Formula, Symmetry, System, Method, Remark, Binding energy (positive if they attract) [eV]
Ru, P63/mmc, "F-O pair (F off-centre on a vacant Ru site and interstitial O), 96-site supercell, 3.36 Å apart, sharing no host neighbours, F beside 3 Ru, O beside 4 Ru", RPBE on rescaled r2SCAN geometries, "not checked against measurements; may include binding to the vacancy beside F; the interaction reaches far, so further shells and periodic images may matter", 0.412